Simulation summary

1. bare Cu(111), ordered monolayer of the thiol C18H38S (R-SH → RS* + ½ H2, R = octadecyl), 4.55 molecules per nm², 1 per cell: BEEF-vdW on rev-vdW-DF2 geometries (remark: not checked against measurements) Φ_bare 4.98 eV
2. (110) face of bare molybdenum, ordered monolayer of the carboxylic acid C13H23F3O2 (R-COOH → RCOO* + ½ H2, R = 12,12,12-trifluorododecyl), 4.09 molecules per nm², 2 per cell: BEEF-vdW on rev-vdW-DF2 geometries (remark: not checked against measurements) Φ_bare 4.80 eV
3. (110) face of bare tungsten, ordered monolayer of the alkyne C14H26 (R-C≡CH → RCC* + ½ H2, R = dodecyl), 4.72 molecules per nm², 1 per cell: optB88-vdW on rev-vdW-DF2 geometries (remark: not checked against measurements; noisy by about 0.05 eV) Φ_bare 5.07 eV
4. bare Ag(111), ordered monolayer of the thiol C11H24S (R-SH → RS* + ½ H2, R = undecyl), 5.56 molecules per nm², 2 per cell: r2SCAN+rVV10 on rev-vdW-DF2 geometries (remark: not checked against measurements) Φ_bare 4.53 eV
5. bare Ta(110), ordered monolayer of the carboxylic acid C5H10O2 (R-COOH → RCOO* + ½ H2, R = butyl), 3.72 molecules per nm², 2 per cell: rev-vdW-DF2 (remark: not checked against measurements) Φ_bare 4.99 eV
6. bare Au(111), ordered monolayer of the phosphonic acid C4H11O3P (R-PO(OH)2 → RPO3H* + ½ H2, R = butyl), 4.58 molecules per nm², 1 per cell: optB88-vdW on rev-vdW-DF2 geometries (remark: not checked against measurements; noisy by about 0.05 eV; without the herringbone reconstruction) Φ_bare 5.46 eV
7. bare TiN(100), ordered monolayer of the phosphonic acid C12H27O3P (R-PO(OH)2 → RPO3H* + ½ H2, R = dodecyl), 3.74 molecules per nm², 1 per cell: optB88-vdW on rev-vdW-DF2 geometries (remark: not checked against measurements; noisy by about 0.05 eV) Φ_bare 3.20 eV
8. (0001) face of bare ruthenium, ordered monolayer of the phosphonic acid C12H27O3P (R-PO(OH)2 → RPO3* + H2, R = dodecyl), 3.17 molecules per nm², 1 per cell: optB88-vdW on rev-vdW-DF2 geometries (remark: not checked against measurements; noisy by about 0.05 eV) Φ_bare 5.32 eV